r2SCAN+rVV10 predicts that a neutral S-on-Sn antisite (next to 3 S and 3 Se) in SnGeSSe3 (space group P3m1) (36-atom cell, from the pure elements) (remark: doubtful: it includes the strain energy of another functional's geometry) has an energy of formation of 2.64 eV.
r2SCAN+D3(BJ) gives a neutral Ga vacancy in InGaSSe (space group C2/m) (24-atom cell, from the pure elements) an energy of formation of 3.21 eV.
r²SCAN gives a neutral W vacancy (site 1 of 3) in Mo5W7 (space group Cmmm, #65) (24-atom cell, Mo-rich) an energy of formation of 3.68 eV.
HSE predicts that a neutral Ir vacancy in Ir2WV (space group P4/mmm, #123) (32-atom cell, from the pure elements) (remark: doubtful: it includes the strain energy of another functional's geometry) has an energy of formation of 3.93 eV.